Computed values

compound; symmetry; theory; result
Ag7ZnGa2Sn2; Cmmm, no. 65; DFT-r2SCAN; "mean Bader basin volume (Ag) 18.6 Å³; mean Bader basin volume (Zn) 14.1 Å³; mean Bader basin volume (Ga) 17.6 Å³; mean Bader basin volume (Sn) 22.2 Å³"
FeScO2Cl2; Pmm2, no. 25; r2SCAN+U+rVV10; "mean Bader basin volume (Fe) 8.5 Å³; mean Bader basin volume (Sc) 8.8 Å³; mean Bader basin volume (O) 13.3 Å³; mean Bader basin volume (Cl) 30.3 Å³"